Calculated properties

At the r²SCAN level, cubic Y₃GeN (Pm3̄m) shows an E_f of -1.16 eV/atom.
According to r²SCAN, AuNiO2 (C2/c) has a total magnetic moment per atom of 0.34 μB/atom.